crystal; space group; method; result
(110)-oriented Cu₂InGaTe₄ surface; I4̄, No. 82; HSE06, as a correction to r²SCAN+rVV10; "ionisation energy by HSE06 5.16 eV; electron affinity by HSE06 at the most stable face 3.74 eV"
(110)-oriented Zn₃BeSe₄ surface; P4̄3m, No. 215; HSE06, as a correction to r²SCAN+rVV10; "ionisation energy by HSE06 6.32 eV; electron affinity by HSE06 3.17 eV"